[PET-MAD-S 1.6+D3(BJ) (machine-learned potential)] ordered Zr0.5Ti0.5F2 (space group #6): highest zone-centre vibration of the computed cell = 532.8 cm⁻¹, energy of mixing from TiF2 and ZrF2 in the R3m structure = 20.98 meV/atom
[RPA@r2SCAN] TaNb2N (space group #12): formation energy = -0.65 eV per atom
[GFN1-xTB (tight binding)] GaAl4BP6 (space group #8): shear modulus (Hill average) = 39.95 GPa, Young's modulus (Hill average) = 102.5 GPa, Poisson's ratio (Hill average) = 0.283, Vickers hardness (empirical estimate) = 6.033 GPa, longitudinal speed of sound in a polycrystal = 7.128 km/s, transverse speed of sound in a polycrystal = 3.922 km/s
[r2SCAN+D3(BJ)] HfSnSe2Te2 (space group P-3m1), -2.4% uniaxial strain along [0001]: volume = 27.8 Å³ per atom
[WC] BaCdSn (space group #186): elastic constant C33 = 35.10 GPa, elastic constant C44 = 37.94 GPa, Poisson's ratio (Hill average) = 0.241, longitudinal speed of sound in a polycrystal = 3.308 km/s, transverse speed of sound in a polycrystal = 1.933 km/s, elastic Debye temperature = 203.7 K
[PBEsol] VMn2 (space group #12), constrained to the VMo2 lattice (remark: doubtful; without LO-TO splitting): highest zone-center phonon frequency = 227 cm⁻¹
[LDA] ordered Ba0.5Ca0.5O (space group #194): volume = 16.0 Å³ per atom
[WC] ordered Ge0.25Si0.75 (space group #115): volume = 20.7 Å³ per atom